Relaxed structures from a DFT study of interstitial N near the interface of amorphous Al2O3 on amorphous InGaZnO4

They can include metastable forms and reference structures, such as a clean host or a free molecule. Learned potentials proposed many of the starting structures, and made any amorphous part.

A periodic cell (Al104Ga40In40NO316Zn40, charge +3), relaxed in HSE06:
541
Lattice="11 11 0 -11 11 0 0 0 25.6374" pbc="T T T"
O -3.424 9.47 0.222
O 7.581 9.466 0.212
O 0.261 9.907 0.23
O 0.266 20.911 0.213
Ga -2.697 3.751 0.3
Ga -2.688 14.743 0.3
In 2.588 3.948 0.501
In 2.595 14.952 0.492
O -5.3 7.201 0.631
O 5.701 7.191 0.633
Zn 6.937 11.24 0.631
Zn -4.081 11.233 0.651
Zn 3.559 11.544 0.662
Zn -7.46 11.556 0.665
Ga -5.305 5.316 1.044
In -7.418 7.518 1.045
In 3.579 7.511 1.048
In -1.593 9.069 1.036
Ga -5.304 16.307 1.045
In -1.583 20.078 1.018
O -2.006 5.313 1.086
In -0.04 6.127 1.141
O 1.393 7.708 1.12
O -1.994 16.306 1.081
In -0.027 17.135 1.135
O 1.402 18.718 1.104
O -5.152 14.214 1.177
O 5.855 14.233 1.154
O 3.847 5.387 1.308
O 3.846 16.399 1.286
O -1.909 2.665 1.594
Zn -0.005 2.886 1.607
O -7.654 9.84 1.603
O 3.35 9.816 1.581
O 3.089 13.204 1.632
O -1.908 13.651 1.59
Zn 0.001 13.884 1.613
O 0.422 0.96 1.72
O 0.415 11.954 1.727
O -7.905 13.209 1.665
Zn 1.474 9.65 1.805
Zn -9.529 9.653 1.79
O 0.938 4.462 2.183
O 0.946 15.464 2.168
O -5.165 11.285 2.347
O 5.838 11.295 2.305
O 8.828 10.583 2.441
O -1.326 7.531 2.505
O -2.184 10.557 2.479
Ga 5.811 13.113 2.537
O -1.303 18.544 2.483
Ga -5.204 13.107 2.573
O -4.61 5.564 2.833
O -4.6 16.553 2.823
Zn -2.543 5.806 2.929
Zn -2.502 16.788 2.931
O -6.703 7.71 3.047
O 4.314 7.707 3.037
Ga -0.612 11.274 3.068
Ga 10.388 11.296 3.064
In 4.298 9.873 3.446
Ga 2.868 12.992 3.421
Zn -2.138 2.864 3.489
O 0.434 9.715 3.485
In -6.728 9.881 3.478
Ga -8.151 13.012 3.454
Zn -2.14 13.823 3.485
O 0.438 20.737 3.468
O 1.081 6.694 3.709
O 1.083 17.698 3.702
O -3.842 13.061 3.833
O 7.164 13.081 3.798
Ga -0.225 7.966 3.921
O -6.394 13.673 3.924
O 4.616 13.658 3.868
Zn -6.017 15.697 3.912
Zn 5.002 15.665 3.925
Ga 1.383 15.854 3.946
Ga -0.213 18.984 3.906
Ga 1.358 4.858 3.967
In 6.112 7.349 4.14
In -3.631 10.898 4.097
In 7.408 10.927 4.069
Zn 2.91 7.102 4.207
In -4.984 7.316 4.232
O 2.951 11.334 4.161
O -8.045 11.377 4.233
O -1.598 15.488 4.222
Zn 2.903 18.1 4.237
O -1.665 4.534 4.26
O 6.078 9.392 4.342
O 1.678 13.988 4.349
O 1.654 3.005 4.38
O -4.973 9.372 4.426
O -0.871 1.456 4.474
O -0.858 12.437 4.47
O 3.238 16.168 4.548
O 3.226 5.176 4.587
O -3.093 6.881 4.927
O -3.001 17.859 4.859
Zn 1.643 10.144 5.016
Zn -9.388 10.159 5.018
O -8.019 8.819 5.1
O 2.985 8.781 5.127
O 8.792 10.057 5.41
O -4.738 15.221 5.44
O -2.276 10.088 5.489
Ga -5.234 13.433 5.471
Ga 5.752 13.403 5.458
O 6.167 15.222 5.501
Zn 0.154 13.958 5.623
Zn 0.148 2.944 5.657
O -0.377 8.113 5.716
O -0.297 19.158 5.708
O 0.838 4.901 5.901
In -2.768 5.001 5.914
O -4.479 11.87 5.933
O 6.652 11.894 5.916
O 0.912 15.888 5.875
In -2.638 15.982 5.902
O 5.224 6.882 5.98
O -5.914 6.83 6.089
In 2.835 14.991 6.34
In 2.77 4.133 6.436
In -1.188 11.536 6.438
In 9.789 11.501 6.437
In -2.299 19.198 6.433
In -2.361 8.209 6.465
O 4.204 13.286 6.575
Zn 0.376 17.56 6.635
Zn 0.243 6.541 6.703
O 0.855 10.726 6.712
O -10.129 10.758 6.729
O -6.722 13.591 6.767
In 3.907 8.168 6.881
In -7.092 8.299 6.881
O -1.25 13.625 6.991
Zn -5.295 16.31 7.036
O -1.173 2.546 7.075
Zn -8.263 11.905 7.097
Zn 2.82 11.892 7.056
O 1.542 13.488 7.145
O 1.606 2.544 7.218
O -1.519 17.273 7.217
O -1.652 6.309 7.343
O 4.197 10.3 7.253
O -6.822 10.409 7.282
Zn 5.626 16.349 7.318
O 1.702 7.681 7.609
O 7.077 8.78 7.598
In -4.542 10.76 7.624
In 6.391 10.78 7.588
O 1.78 18.703 7.576
O -3.549 4.349 7.734
O -3.903 8.772 7.747
O 3.885 5.256 7.808
O -3.577 15.51 7.766
Ga 0.853 9.317 7.899
Ga 0.865 20.309 7.906
O 4.01 15.441 8.007
O -2.499 11.43 8.101
O 8.469 11.393 8.106
In 8.086 13.501 8.485
In -2.855 13.586 8.461
Ga -6.475 13.431 8.612
Ga 4.454 13.656 8.553
O -0.812 9.083 8.678
O -4.787 12.798 8.726
O 6.104 12.794 8.683
O -0.792 20.12 8.675
In 0.219 2.978 8.771
In 0.313 14.004 8.752
O 4.306 8.174 8.948
Zn -2.242 16.543 8.913
Zn -2.5 5.482 8.971
O -6.747 8.279 8.974
Ga 3.969 10.091 9.125
O -7.609 12.052 9.146
O 3.408 12.07 9.073
O -5.046 6.045 9.217
Ga -7.056 10.146 9.183
O -8.972 9.733 9.347
In 6.471 8.068 9.44
O 2.057 9.693 9.384
O 0.068 12.084 9.515
Zn 2.276 18.566 9.534
O -1.592 3.769 9.647
Ga 4.207 5.436 9.599
Zn 2.077 7.61 9.57
In -4.657 8.075 9.57
O -1.494 14.8 9.568
O 0.037 1.124 9.66
O 5.775 10.231 9.735
O -5.211 10.29 9.744
O 5.937 6.042 9.752
In -1.525 10.902 9.908
In 9.441 10.888 9.909
O -2.582 18.177 9.877
O 1.572 3.97 9.98
O -6.666 14.591 10.046
O 1.671 14.877 10.029
Ga -1.077 7.902 10.13
Zn 1.776 11.517 10.094
O -2.716 7.039 10.192
Zn -9.273 11.443 10.186
Ga -0.956 18.967 10.217
Ga 4.711 16.248 10.299
O 0.383 6.878 10.418
O 4.525 14.391 10.364
O 0.522 17.93 10.366
Zn -4.64 12.035 10.576
Zn 6.18 12.058 10.557
O 8.125 12.424 10.584
O -2.771 12.473 10.554
O 3.072 6.412 10.694
O 3.26 17.419 10.728
Ga 2.848 3.113 11.091
Ga 2.882 14.025 11.199
O -1.327 9.362 11.287
Zn -4.3 16.516 11.429
O -1.066 20.471 11.358
In 1.027 5.253 11.607
In 1.219 16.354 11.573
In -1.887 2.857 11.68
O 2.209 12.403 11.719
O -8.737 12.491 11.688
In -1.736 13.852 11.677
O 6.87 8.697 11.844
O -7.543 9.401 11.778
Ga -6.704 7.482 11.932
O -5.531 5.888 11.971
Zn -3.489 6.276 11.961
O -5.064 8.455 11.966
O 3.631 9.207 12.029
Ga 3.94 7.325 12.08
O -5.63 12.178 12.181
O -3.056 15.41 12.216
O 5.325 12.133 12.273
O -0.116 14.83 12.284
O -0.048 3.416 12.352
O -2.803 4.562 12.425
Zn -5.919 10.296 12.38
O 2.784 4.299 12.46
O 5.356 6.333 12.543
O 2.857 15.278 12.505
O -2.605 18.364 12.586
Zn 4.996 10.328 12.723
O -0.785 0.843 12.841
N 7.503 8.143 12.767
O -0.847 12.123 12.783
Ga 0.958 1.522 12.957
Ga -1.258 8.902 13.07
Ga 0.972 12.283 13.072
Ga -0.409 20.945 13.082
O -2.722 7.716 13.221
Ga -8.558 9.128 13.291
O 0.493 8.301 13.381
Ga 2.246 9.111 13.395
Zn 4.375 15.901 13.43
O 0.693 19.406 13.381
Zn 4.242 4.898 13.509
O 3.394 18.411 13.502
O 0.412 5.577 13.584
O 2.896 7.272 13.582
O 0.693 16.703 13.62
Ga -5.043 12.988 13.684
Ga 5.963 13.022 13.717
O 7.829 13.17 13.711
Ga -4.314 8.422 13.79
O -9.611 10.765 13.793
O -5.217 14.793 13.84
O 1.576 10.768 13.94
O -3.188 13.27 13.882
Al -3.401 15.108 13.924
O 5.904 14.825 13.979
Al -3.247 4.075 14.062
O -4.736 10.185 14.085
Al 0.112 15.108 14.057
Al 0.019 3.974 14.165
O 6.155 10.224 14.292
O 1.037 13.615 14.28
O 1.006 2.532 14.409
O 9.414 9.941 14.513
Al 0.669 6.962 14.569
Ga 6.915 8.605 14.574
O -1.548 9.915 14.553
Al 0.668 18.106 14.575
In -1.732 11.999 14.746
O -1.597 15.275 14.775
O -1.606 3.766 14.895
In 9.248 12.108 14.88
O -3.672 16.626 14.94
O -3.545 5.582 15.054
O 3.087 9.213 15.145
O -7.885 9.306 15.07
Al -7.337 7.545 15.333
O -5.251 7.621 15.255
O 4.121 16.721 15.338
O 4.065 5.696 15.391
Al 3.533 7.48 15.423
O 5.603 7.61 15.438
O -5.693 12.446 15.359
O 5.284 12.52 15.415
O -0.911 18.223 15.433
O -0.798 7.235 15.527
Al -9.129 10.435 15.603
Al -2.036 16.866 15.587
Al 1.94 10.443 15.724
Al -4.831 10.925 15.692
O 1.962 17.848 15.708
O 1.878 6.732 15.806
O 3.05 3.398 15.876
Al -5.182 5.729 15.854
Al 6.091 11.026 15.894
O 3.036 14.451 15.856
Al -5.227 16.759 15.905
Al -1.269 19.934 15.94
Al -2.337 6.489 16.034
Al -1.17 8.951 15.996
Al 1.369 13.571 16.048
O 0.63 15.317 16.049
Al 1.39 2.519 16.143
O 0.63 4.266 16.084
O 7.957 8.489 16.128
Al 2.422 16.11 16.064
Al 2.408 5.034 16.154
O -3.189 11.305 16.228
O -0.554 12.951 16.249
O 7.777 11.389 16.275
O -8.811 11.97 16.297
O 2.185 12.041 16.317
O 0.393 20.608 16.302
O -2.791 8.235 16.372
O 0.418 9.687 16.392
Al -6.417 13.749 16.419
O -0.504 1.877 16.496
Al 4.553 13.827 16.452
Al -1.209 3.583 16.723
Al -1.248 14.517 16.746
O -5.257 15.096 16.724
O -5.478 9.747 16.81
O 5.733 15.134 16.785
O 5.474 9.75 16.932
Al -4.463 8.231 16.962
Al 6.45 8.171 17.095
O -2.065 5.172 17.209
O -2.962 13.812 17.246
O -2.11 16.113 17.166
O -7.067 7.68 17.277
O 8.063 13.852 17.289
O -4.354 6.398 17.392
O 3.856 7.656 17.357
O -4.421 17.359 17.471
Al -3.732 4.379 17.636
Al -3.758 15.348 17.64
O -8.321 10.132 17.672
O 2.659 10.186 17.666
Al -6.835 9.321 17.847
Al -3.11 12.149 17.781
Al 7.886 12.206 17.844
O 2.485 16.25 17.836
O 2.486 5.191 17.912
Al 4.088 9.298 17.905
O -6.724 12.897 17.916
O 4.247 12.966 17.946
Al 0.919 20.563 18.043
O 1.52 2.567 18.07
Al 0.915 9.599 18.12
Al -8.395 12.014 18.145
O 1.463 13.6 18.064
Al 2.586 12.083 18.156
Al 2.714 17.903 18.336
Al 2.661 6.855 18.41
O -0.68 3.521 18.529
O -0.735 14.486 18.523
O 1.325 18.938 18.54
O -0.864 20.078 18.547
O 1.342 7.973 18.607
O -0.824 9.112 18.635
O 6.449 11.563 18.642
Al 1.153 15.334 18.645
Al -0.128 1.785 18.672
Al 1.13 4.292 18.708
O -4.244 8.509 18.729
O -4.52 11.54 18.651
O 6.789 8.481 18.796
O -10.164 11.185 18.81
O -1.666 11.838 18.753
O 9.309 11.826 18.789
Al -0.115 12.819 18.811
O 0.117 5.756 18.945
O 0.855 11.233 18.875
O 0.076 16.727 18.875
Al -1.552 5.064 19.25
Al -3.796 6.798 19.177
Al -3.795 17.742 19.211
O -3.535 4.761 19.349
Al -0.325 7.453 19.33
Al -1.564 16.031 19.269
Al -0.333 18.424 19.282
O -2.063 6.842 19.367
O -3.532 15.723 19.357
O -2.066 17.803 19.384
Al -5.904 12.498 19.474
Al 5.084 12.524 19.486
O -6.457 9.346 19.619
O 4.528 9.332 19.652
Al -1.533 10.333 19.689
Al 9.459 10.294 19.66
Al -4.628 9.973 19.805
Al 6.356 9.971 19.825
O -7.684 11.861 19.874
O 3.316 11.876 19.883
O 3.451 17.756 19.935
O 3.442 6.723 19.988
O 1.885 15.261 20.337
O 0.456 1.901 20.446
O 1.875 4.224 20.382
O -5.063 6.393 20.356
O 5.936 6.37 20.396
O -3.023 10.218 20.525
O 7.972 10.209 20.52
O 0.462 12.931 20.525
O -5.04 13.796 20.456
O 5.976 13.808 20.454
Al -6.155 7.774 20.733
Al -10.033 11.179 20.709
Al 4.834 7.752 20.774
O -8.945 9.745 20.841
Al 0.978 11.195 20.77
Al -4.875 15.604 20.826
Al 6.148 15.63 20.798
O 2.054 9.753 20.866
Al -7.256 10.453 20.95
O -5.455 11.35 20.878
O 5.545 11.36 20.879
O -1.234 4.702 20.964
O 0.095 7.475 21.048
Al 3.741 10.466 20.964
O -1.211 15.672 20.972
O 0.11 18.454 20.998
Al 2.94 5.459 21.103
O -0.574 10.411 21.117
Al 2.957 16.496 21.059
O -0.563 21.353 21.076
O -4.796 8.791 21.437
Al 1.291 2.974 21.502
O 6.187 8.795 21.463
Al 1.336 14.035 21.505
O 4.371 15.579 21.636
O 4.367 4.557 21.669
Al 0.054 5.771 21.834
Al 1.654 8.166 21.8
Al -4.413 12.653 21.817
Al 6.595 12.667 21.818
Al 0.067 16.777 21.836
Al 1.657 19.171 21.766
O -7.379 8.263 21.992
O 3.603 8.25 22.021
Al -3.415 9.624 22.141
Al 7.583 9.626 22.142
O 1.817 6.276 22.183
O -2.751 13.342 22.247
O 8.258 13.349 22.248
O 1.839 17.299 22.158
O -3.818 4.861 22.304
O -3.822 15.845 22.317
Al -2.137 4.199 22.406
Al -2.142 15.193 22.407
O -10.01 11.465 22.521
O -8.315 13.441 22.518
O 2.708 13.453 22.507
O 0.437 3.97 22.644
O 1.006 11.458 22.569
O 0.491 15.017 22.655
O -7.144 10.926 22.755
O 3.862 10.934 22.761
Al -0.402 10.242 22.897
Al -6.865 14.345 22.936
Al 4.151 14.378 22.919
Al -0.401 21.238 22.865
O -1.948 9.077 22.991
O 9.052 9.077 22.983
O -4.018 11.109 23.004
O 6.981 11.112 23
O -1.219 5.926 23.107
O -5.402 13.375 23.133
O 5.612 13.405 23.123
O -1.222 16.937 23.087
O 0.756 8.857 23.287
Al -8.543 11.835 23.302
Al 2.475 11.857 23.324
O 0.759 19.856 23.261
O -5.968 6.46 23.593
O 5.034 6.457 23.601
Al -6.847 7.928 23.619
Al 4.148 7.921 23.641
Al -4.42 5.771 23.706
Al -5.657 10.846 23.727
Al 5.348 10.838 23.728
Al -4.422 16.763 23.716
Al -1.717 7.461 23.756
Al -1.72 18.463 23.752
Al -2.305 12.718 23.86
Al 8.703 12.728 23.862
O -1.686 3.537 24.204
O -3.416 7.173 24.181
O -5.629 9.139 24.229
O 5.364 9.135 24.244
O -1.016 11.528 24.187
O 9.991 11.531 24.171
O -1.677 14.536 24.189
O -3.416 18.164 24.185
Al 0.1 3.927 24.332
Al 0.109 14.929 24.333
O -6.934 14.469 24.698
O 4.069 14.484 24.681
O 2.828 8.052 24.765
O 2.838 19.071 24.751
Al 1.039 8.392 25.013
O -8.861 11.526 24.961
O 2.145 11.529 24.976
Al -5.282 13.637 25.026
Al 5.719 13.647 25.01
Al 1.047 19.397 24.992
O -4.295 4.626 25.094
O -4.301 15.612 25.105
O 1.01 5.122 25.223
O -0.732 7.656 25.224
Al -4.441 8.228 25.178
Al 6.56 8.221 25.182
O -5.803 11.807 25.228
O 5.198 11.818 25.209
O -3.498 12.961 25.171
O 7.504 12.958 25.169
O 1.013 16.128 25.219
O -0.722 18.659 25.209
O 0.581 2.564 25.33
O 0.578 13.563 25.329
Al 0.433 0.741 25.484
Al 0.436 11.739 25.493
